DFT results

With r²SCAN, we obtain for orthorhombic NiCrB in Cmcm a volume of 9.3 Å³/atom.
Calculations on rhombohedral YB in R-3m with GGA-PBE yield a volume of 17.1 Å³/atom.
Calculations on ScAuSb in P63/mmc with r²SCAN yield a volume of 22.5 Å³/atom.
With r²SCAN+rVV10, we obtain for orthorhombic SnCdFr2Po4 in Fddd a volume of 46.4 Å³/atom.
Calculations on triclinic Cs3NiO5C in P-1 with r²SCAN+U yield a volume of 21.9 Å³/atom.
Calculations on stannite-type ZnCu2GeTe4 with r²SCAN+rVV10 yield a volume of 26.8 Å³/atom.
With r²SCAN, we obtain for FeMoO4 in C2/m a volume of 10.6 Å³/atom.
With r²SCAN+U, we obtain for monoclinic CoNiY2O6 in P21/c a volume of 10.7 Å³/atom.